Calculated properties

compound & symmetry & system & theory & remark & result \\
\hline
gas-phase dissociative ionization e⁻ + aniline → C6H6N⁺ (SMILES [NH]c1ccccc1) + H + 2 e⁻ & - & - & CCSD(T)//ωB97X-D3(BJ) & - & thermochemical threshold at 0 K 11.84 eV \\
Cu & Fm$\bar{3}$m, no. 225 & freestanding (100) thin film (t = 3.04 nm), thickness 17 ML, temperature 300 K, current direction [001] & DFT-r2SCAN & not checked against measurements & ballistic-limit G/W 42.1 G₀/nm; ballistic conductance per unit cross-sectional area 1.07 ×10¹⁵ S/m²; per-area ballistic conductance ratio (G/A)/(G/A)_bulk 0.969; CRTA conductivity divided by the bulk value at identical τ 0.936 \\
CH$_3$N(CH$_3$)CH$_2$CN(CH$_3$)CH$_3$/Co(0001) & - & - & rev-vdW-DF2 & - & net charge of the adsorbed species by Bader analysis -0.39 e; ΔΦ (after minus before adsorption) at one adsorbate per 0.85 nm² -1.78 eV; highest harmonic vibrational frequency of the adsorbate 3005 cm-1 \\
t-HfO$_2$ (110) slab in vacuum (P42/nmc, 6 cation layers) & - & indexed with a = 3.6 Å, b = 3.6 Å, c = 5.2 Å, 1 × (O → 2 F) per 26 Å² surface cell on each side & HSE06 on r²SCAN+rVV10 geometries & not checked against measurements; it may have no barrier to the lower form; only metastable & surface energy γ (mean of both faces, relative to the crystal and free HF and H2O at 0 K) 0.32 J m-2; E − E$_{ref}$ (ref.: bulk monoclinic P21/c with isolated HF and H$_2$O at 0 K) 240.8 meV per cation; magnitude of the vacuum potential step across the slab 0.14 eV \\
Cl* on Hf/N-terminated HfN(100) & - & - & RPBE//rev-vdW-DF2 & the same calculation in rev-vdW-DF2 missed its lab check; the program warned about an electronic state & E$_{ads}$ (negative if bound) -4.47 eV; reaction energy of formation from gaseous HCl and gaseous H$_2$ -2.27 eV \\
vacancy-compensated Y-doped Pca2₁ Hf$_{0.5}$Zr$_{0.5}$O$_2$, Y on 12.5% of cation sites and vacancies on 3.12% of O sites & - & (111) film, 0% epitaxial strain, one Hf$_{14}$Zr$_{14}$Y$_4$O$_{62}$ SQS supercell & DFT (LDA) & not checked against measurements & a-axis lattice constant 5.188 Å; cell parameter b 5.042 Å; lattice constant c 5.085 Å \\
aqueous [RuF6(H2O)] & - & pentagonal bipyramidal, triplet & B3LYP-D4/C-PCM with no outer waters & - & oxygen–hydrogen bond length for the most positive hydrogen 0.982 Å; zero-point vibrational energy 104.2 kJ/mol; Ru coordination number 7 \\
gas-phase dissociative ionization e⁻ + GeEt → Ge⁺ + C2H5 + 2 e⁻ & - & - & PBE0-D3(BJ)//ωB97X-D3(BJ) & not checked against measurements & thermochemical threshold at 0 K 10.23 eV \\
C/O co-substituted wurtzite-type AlN with anion fractions x_C = 2.08% and x_O = 2.08% & - & Al$_{48}$CN$_{46}$O supercell, zero stress & DFT-HSE06 & the same calculation in r2SCAN+rVV10 missed its lab check & thickness-extensional coupling factor squared, k_t² 5.9 % \\
hexagonal La$_2$O$_3$ & P$\bar{3}$m1, no. 164 & W substituting for La & DFT-HSE06 & - & PL FWHM (300 K, hole capture, initial charge +2) 0.71 eV \\
clean (0001) surface of β-Si$_3$N$_4$ & - & N atom (bonded to 2 H and C, and to Si of the surface) of intact adsorbed aniline, adsorption density 0.67 nm⁻² & r²SCAN ΔSCF on r²SCAN+rVV10 geometries & not checked against measurements; the surface is metastable, as it has a lower form & N 1s BE shift (ref. N bonded to 2 H and C in PhNH2 gas) 2.03 eV; initial-state part of the N 1s shift (relative to N bonded to 2 H and C in gaseous aniline) 3.46 eV; final-state (screening) part of the N 1s shift (relative to N bonded to 2 H and C in gaseous aniline) -1.43 eV \\
Ge & - & Si–N defect pair (Si$_{Ge}$–N$_{Ge}$), total magnetic moment 0 μB for q = +1 and 1 μB for q = 0 & DD-r²SCAN + one-dimensional multiphonon theory with HSE06 coupling & a lower electronic state was found; one charge would lose its carrier to a band; such values missed their lab check badly, and real capture can be far faster & hole capture cross section by direct multiphonon emission at 300 K for the defect in charge state 0 1.2e-17 cm² \\